Formula, Space group, Case, Functional, Remark, "Variation in defect formation energy with Fermi level at the top of the valence band, charge state +1, isotropic volume change of -1.5% [meV]", "Variation in defect formation energy with Fermi level at the top of the valence band, charge state +1, isotropic volume change of +1.5% [meV]", "Strain-induced shift in formation energy under -2% in-plane biaxial strain on (001), q = +1, EF = E_VBM [meV]", "Strain-induced shift in formation energy under +2% in-plane biaxial strain on (001), q = +1, EF = E_VBM [meV]", "Formation energy relative to the unstrained crystal at -1% strain under [100] uniaxial stress, charge +1, Fermi energy at the valence band edge [meV]", "Formation energy relative to the unstrained crystal at +1% strain under [100] uniaxial stress, charge +1, Fermi energy at the valence band edge [meV]"
4H-SiC, P63mc, "interstitial B, in its lowest form at each charge", HSE06, not checked against measurements, 55, -54, -17, 129, 51, 46